First-principles data

an optimally tuned hybrid with spin-orbit coupling predicts that hexagonal Ac3AgSiSe7 (space group #173) has a computed VBM–CBM gap of 2.97 eV.